Computed values

| Formula | Space group | observed | Theory | Result |
|---|---|---|---|---|
| orthorhombic ZrO6S | #62 | - | DFT-r2SCAN | slope of Eg versus pressure 50.4 meV/GPa; calculated band gap volume deformation potential -3.52 eV; calculated direct band gap deformation potential ∂Eg,dir/∂ln V -3.52 eV; bulk modulus 69.8 GPa |
| monoclinic WO5P | #15 | - | r2SCAN+U | slope of Eg versus pressure 13.6 meV/GPa; calculated band gap volume deformation potential -0.65 eV; fractional change in magnetic moment per fractional change in volume -0.03; bulk modulus 47.7 GPa |
| Mg11Mn2O13 | Immm | - | r2SCAN+U | slope of Eg versus pressure 27.0 meV/GPa; calculated band gap volume deformation potential -4.45 eV; calculated direct band gap deformation potential ∂Eg,dir/∂ln V -4.95 eV; fractional change in magnetic moment per fractional change in volume 0.11; bulk modulus 165 GPa |
| triclinic CAs2O5 | #1 | - | r2SCAN+rVV10 | slope of Eg versus pressure -87.7 meV/GPa; calculated band gap volume deformation potential 1.95 eV; calculated direct band gap deformation potential ∂Eg,dir/∂ln V 1.27 eV; bulk modulus 22.2 GPa |
| orthorhombic calcium hafnium oxide | #62 | - | DFT-r2SCAN | slope of Eg versus pressure 10.4 meV/GPa; calculated band gap volume deformation potential -1.76 eV; calculated direct band gap deformation potential ∂Eg,dir/∂ln V -1.76 eV; bulk modulus 170 GPa |
| rhombohedral MoLa6O12 | #148 | - | DFT-r2SCAN | slope of Eg versus pressure -12.0 meV/GPa; calculated band gap volume deformation potential 1.57 eV; calculated direct band gap deformation potential ∂Eg,dir/∂ln V 1.13 eV; bulk modulus 131 GPa |
| orthorhombic CdHgTe2 | #31 | - | r2SCAN+rVV10 | slope of Eg versus pressure 63.3 meV/GPa; calculated band gap volume deformation potential -2.70 eV; calculated direct band gap deformation potential ∂Eg,dir/∂ln V -2.70 eV; bulk modulus 42.6 GPa |
| AgW2O2F9 | P2/c | - | r2SCAN+rVV10 | slope of Eg versus pressure -61.8 meV/GPa; calculated band gap volume deformation potential 1.49 eV; calculated direct band gap deformation potential ∂Eg,dir/∂ln V 1.49 eV; bulk modulus 24.1 GPa |
| monoclinic GeO2N | #6 | - | r2SCAN+rVV10 | slope of Eg versus pressure 98.8 meV/GPa; calculated band gap volume deformation potential -1.47 eV; calculated direct band gap deformation potential ∂Eg,dir/∂ln V -1.48 eV; bulk modulus 14.9 GPa |
| trigonal ZrAg2F8 | #164 | - | DFT-r2SCAN | slope of Eg versus pressure -0.1 meV/GPa; calculated band gap volume deformation potential 0.01 eV; calculated direct band gap deformation potential ∂Eg,dir/∂ln V 0.01 eV; fractional change in magnetic moment per fractional change in volume 0.35; bulk modulus 76.7 GPa |
| orthorhombic CoBa2O4 | #62 | - | r2SCAN+U | slope of Eg versus pressure -11.2 meV/GPa; calculated band gap volume deformation potential 0.73 eV; calculated direct band gap deformation potential ∂Eg,dir/∂ln V 0.69 eV; fractional change in magnetic moment per fractional change in volume 0.06; bulk modulus 65.0 GPa |
| RbPbIO6 | P6322 | - | DFT-r2SCAN | slope of Eg versus pressure 45.6 meV/GPa; calculated band gap volume deformation potential -1.58 eV; calculated direct band gap deformation potential ∂Eg,dir/∂ln V -1.96 eV; bulk modulus 34.7 GPa |
| α-zirconium chloronitride | - | - | r2SCAN+rVV10 | slope of Eg versus pressure -3.1 meV/GPa; calculated band gap volume deformation potential 0.08 eV; calculated direct band gap deformation potential ∂Eg,dir/∂ln V 0.08 eV; bulk modulus 26.8 GPa |
| triclinic NbAsO4 | #2 | - | r2SCAN+rVV10 | slope of Eg versus pressure -81.9 meV/GPa; calculated band gap volume deformation potential 1.90 eV; calculated direct band gap deformation potential ∂Eg,dir/∂ln V 2.18 eV; bulk modulus 23.2 GPa |
| rhombohedral Fe8Mn3ZnO16 | #160 | - | r2SCAN+U | slope of Eg versus pressure -20.2 meV/GPa; calculated band gap volume deformation potential 3.55 eV; fractional change in magnetic moment per fractional change in volume 0.14; bulk modulus 175 GPa |
| monoclinic BiAgCa2Se4 | #10 | - | r2SCAN+rVV10 | slope of Eg versus pressure 10.9 meV/GPa; calculated band gap volume deformation potential -0.64 eV; calculated direct band gap deformation potential ∂Eg,dir/∂ln V -0.75 eV; bulk modulus 58.6 GPa |
| monoclinic ZrRb2Te3 | #14 | - | r2SCAN+rVV10 | slope of Eg versus pressure -70.3 meV/GPa; calculated band gap volume deformation potential 1.02 eV; calculated direct band gap deformation potential ∂Eg,dir/∂ln V 0.87 eV; bulk modulus 14.5 GPa |
| rhombohedral Li5NCl2 | #166 | - | DFT-r2SCAN | slope of Eg versus pressure -21.3 meV/GPa; calculated band gap volume deformation potential 0.85 eV; calculated direct band gap deformation potential ∂Eg,dir/∂ln V -3.77 eV; bulk modulus 40.1 GPa |
| monoclinic La4N2Se3 | #15 | - | r2SCAN+rVV10 | slope of Eg versus pressure -12.5 meV/GPa; calculated band gap volume deformation potential 0.83 eV; calculated direct band gap deformation potential ∂Eg,dir/∂ln V 0.95 eV; bulk modulus 66.5 GPa |
| orthorhombic SnSbF5 | #57 | - | r2SCAN+rVV10 | slope of Eg versus pressure -22.6 meV/GPa; calculated band gap volume deformation potential 0.59 eV; calculated direct band gap deformation potential ∂Eg,dir/∂ln V 0.59 eV; bulk modulus 26.0 GPa |
| orthorhombic TiTeSe4 | #74 | - | r2SCAN+rVV10 | slope of Eg versus pressure -80.3 meV/GPa; calculated band gap volume deformation potential 3.00 eV; calculated direct band gap deformation potential ∂Eg,dir/∂ln V 2.82 eV; bulk modulus 37.4 GPa |
| MnBC5O5Cl2 | Fdd2 | - | r2SCAN+U+rVV10 | slope of Eg versus pressure -72.1 meV/GPa; calculated band gap volume deformation potential 0.78 eV; calculated direct band gap deformation potential ∂Eg,dir/∂ln V 0.78 eV; bulk modulus 10.9 GPa |
| BaPdSeO6 | P312 | - | DFT-r2SCAN | slope of Eg versus pressure 27.0 meV/GPa; calculated band gap volume deformation potential -2.83 eV; calculated direct band gap deformation potential ∂Eg,dir/∂ln V -2.84 eV; bulk modulus 105 GPa |
| H10B2N2 | Pc | - | r2SCAN+rVV10 | slope of Eg versus pressure -7.8 meV/GPa; calculated band gap volume deformation potential 0.13 eV; calculated direct band gap deformation potential ∂Eg,dir/∂ln V 0.10 eV; bulk modulus 16.6 GPa |
| orthorhombic Fe2KSe3 | #63 | - | DFT-r2SCAN | slope of Eg versus pressure -69.2 meV/GPa; calculated band gap volume deformation potential 1.27 eV; calculated direct band gap deformation potential ∂Eg,dir/∂ln V 1.23 eV; fractional change in magnetic moment per fractional change in volume 0.19; bulk modulus 18.3 GPa |
| cubic dilithium sulfide | - | bulk modulus = 52 GPa | DFT-r2SCAN | slope of Eg versus pressure -14.4 meV/GPa; calculated band gap volume deformation potential 0.61 eV; calculated direct band gap deformation potential ∂Eg,dir/∂ln V -5.48 eV; bulk modulus 42.4 GPa |
| pseudobrookite TiGa2O5 | - | - | DFT-r2SCAN | slope of Eg versus pressure 17.1 meV/GPa; calculated band gap volume deformation potential -3.08 eV; bulk modulus 181 GPa |
| rhombohedral CeRbTeSe | #160 | - | r2SCAN+rVV10 | slope of Eg versus pressure -14.2 meV/GPa; calculated band gap volume deformation potential 0.46 eV; calculated direct band gap deformation potential ∂Eg,dir/∂ln V 0.45 eV; fractional change in magnetic moment per fractional change in volume 0.09; bulk modulus 32.4 GPa |
| Na3RhH6 | Pnma | - | DFT-r2SCAN | slope of Eg versus pressure 35.7 meV/GPa; calculated band gap volume deformation potential -1.08 eV; calculated direct band gap deformation potential ∂Eg,dir/∂ln V -1.08 eV; bulk modulus 30.3 GPa |
| monoclinic W3ZrCs2O12 | #5 | - | DFT-r2SCAN | slope of Eg versus pressure -12.2 meV/GPa; calculated band gap volume deformation potential 1.12 eV; calculated direct band gap deformation potential ∂Eg,dir/∂ln V 1.31 eV; bulk modulus 91.4 GPa |
| SrLaAgTe3 | Cmcm | - | r2SCAN+rVV10 | slope of Eg versus pressure -37.7 meV/GPa; calculated band gap volume deformation potential 1.43 eV; calculated direct band gap deformation potential ∂Eg,dir/∂ln V 0.95 eV; bulk modulus 37.9 GPa |
| rhombohedral AlCdSbS | #160 | - | r2SCAN+rVV10 | slope of Eg versus pressure 24.6 meV/GPa; calculated band gap volume deformation potential -1.42 eV; calculated direct band gap deformation potential ∂Eg,dir/∂ln V -1.42 eV; bulk modulus 57.5 GPa |